DFT results

* YTi2Al9 (P-3m1): PBEsol density of states within about 0.4 eV of the Fermi level 0.474 states/eV per atom, shear modulus (Hill average) 68.10 GPa, Young's modulus (Hill average) 166.4 GPa, highest zone-centre vibration of the computed cell 360.1 cm⁻¹, energy of mixing from YAl3 and TiAl3 in the Pm-3m structure 23.41 meV/atom, Poisson's ratio (Hill average) 0.222
* BaRhCu2 (R3m): PBEsol volume 21.1 Å³/atom